When interstitial tantalum atom at a pure-edge Lomer dislocation in silicon (Si) (Fd-3m) (Burgers vector 1/2⟨110⟩, line along ⟨110⟩, glide plane (001), core structure: 5/7 ring, one defect per 15.4 Å of line) is calculated with r²SCAN (remark: the crystal between the cell's cores is strongly sheared), the distance from Ta to its nearest atom (at the core, charge -1) is 2.44 Å, the Löwdin charge of Ta (at the core, charge -1) is 0.29 e, the distance of its best site from the core's centre (charge -1) is 4.6 Å and the excess Voronoi volume of its best site in the clean core (charge -1) is 3.7 %.